DFT results

Compound, System, Theory, Remark, Thermochemical threshold energy at 0 K [eV]
"e + Si(SiH3)F2 → SiH3 + SiF2+ + 2e (dissociative ionization, gas phase)", -, B2GP-PLYP-D3(BJ)//ωB97X-D3(BJ), not checked against measurements, 11.87
the gas-phase ion-pair formation e⁻ + AlH3(PH3) → AlH3⁻ + PH3⁺ + e⁻, -, CCSD(T)//ωB97X-D3(BJ), not checked against measurements, 9.99
the gas-phase dissociative electron attachment e⁻ + HNiPr2 → CH3CHNHCH(CH3)2 + CH3⁻, parent molecule: diisopropylamine, B2GP-PLYP-D3(BJ)//ωB97X-D3(BJ), not checked against measurements, 3.35
gas-phase negative ion formation via e⁻ + SiFBr2I → SiBr2I⁻ + F, -, r2SCAN-D4//ωB97X-D3(BJ), not checked against measurements, 3.18
the gas-phase dissociative ionization e⁻ + InH2(OEt) → InH(OEt)⁺ + H + 2 e⁻, -, PBE0-D3(BJ)//ωB97X-D3(BJ), not checked against measurements, 9.60
the gas-phase dissociative ionization e⁻ + GaMe3(NCMe) → GaMe2(NCMe)⁺ + CH3 + 2 e⁻, NCMe: acetonitrile, ωB97M-V//ωB97X-D3(BJ), not checked against measurements, 7.94
gas-phase dissociative electron attachment e⁻ + StBu → tBu⁻ + S, parent molecule: tert-butanethiyl radical, r2SCAN-D4//ωB97X-D3(BJ), not checked against measurements, 3.04
gas-phase dissociative electron attachment e⁻ + Hf(NMe2)3 → Hf(NMe2)2 + NMe2⁻, -, ωB97M-V//ωB97X-D3(BJ), not checked against measurements, 3.16
gas-phase negative ion formation via e⁻ + IrH2 → IrH⁻ + H, -, ωB97M-V//ωB97X-D3(BJ), not checked against measurements, 1.89
electron-attachment-induced cleavage of vapor-phase VCl3I into neutral VCl3 and the atomic iodine anion, -, PBE0-D3(BJ)//ωB97X-D3(BJ), not checked against measurements, -1.25
gas-phase ion-pair formation e⁻ + VO(OiPr) → V(OiPr)⁺ + O⁻ + e⁻, -, r2SCAN-D4//ωB97X-D3(BJ), not checked against measurements, 11.31
the gas-phase dissociative electron attachment e⁻ + SiCl(OH) → Si(OH)⁻ + Cl, -, ωB97M-V//ωB97X-D3(BJ), not checked against measurements, 4.43
gas-phase dissociative ionization e⁻ + InMe2Cl → InMeCl⁺ + CH3 + 2 e⁻, -, ωB97M-V//ωB97X-D3(BJ), not checked against measurements, 9.62
gas-phase dissociative ionization e⁻ + SnH(OMe)3 → Sn(OMe)3 + H⁺ + 2 e⁻, -, PBE0-D3(BJ)//ωB97X-D3(BJ), not checked against measurements, 16.45
gas-phase dissociative electron attachment e⁻ + GaMe(NiPr2) → GaMe + NiPr2⁻, -, B2GP-PLYP-D3(BJ)//ωB97X-D3(BJ), not checked against measurements, 0.86
gas-phase ion-pair formation e⁻ + ZnH(NHtBu) → Zn(NHtBu)⁺ + H⁻ + e⁻, -, B2GP-PLYP-D3(BJ)//ωB97X-D3(BJ), not checked against measurements, 10.20
electron-attachment-induced cleavage of vapor-phase MoO2F2 into neutral MoO2F and the atomic fluorine anion, -, PBE0-D3(BJ)//ωB97X-D3(BJ), not checked against measurements, 2.32
gas-phase dissociative ionization e⁻ + chd → C6H7⁺ (SMILES [CH]1C=CC=CC1) + H + 2 e⁻, "parent molecule: 1,3-cyclohexadiene", CCSD(T)//ωB97X-D3(BJ), -, 10.01
the gas-phase dissociative electron attachment e⁻ + P(O)H2 → P(O)H⁻ + H, -, B2GP-PLYP-D3(BJ)//ωB97X-D3(BJ), not checked against measurements, 1.01
gas-phase dissociative ionization e⁻ + Fe(CO)4(CNMe) → Fe(CO)3(CNMe)⁺ + CO + 2 e⁻, CNMe: methyl isocyanide, r2SCAN-D4//ωB97X-D3(BJ), the double hybrid and the other functionals disagree; a ground state's spin is unsure, 8.70
gas-phase EI fragmentation In(NH3) + e⁻ → [NH3]⁺ + In + 2e⁻, -, B2GP-PLYP-D3(BJ)//ωB97X-D3(BJ), not checked against measurements, 10.32
the gas-phase ion-pair formation e⁻ + MoOCl(OiPr) → MoOCl⁻ + OiPr⁺ (rearranged) + e⁻, -, B2GP-PLYP-D3(BJ)//ωB97X-D3(BJ), not checked against measurements; a ground state's spin is unsure, 8.50
gas-phase dissociative electron attachment e⁻ + SnEtCl2 → SnEtCl + Cl⁻, -, ωB97M-V//ωB97X-D3(BJ), not checked against measurements, -0.96
gas-phase dissociative electron attachment e⁻ + WO2(NMe2) → WO(NMe2)⁻ + O, -, CCSD(T)//ωB97X-D3(BJ), not checked against measurements; a ground state's spin is unsure, 6.36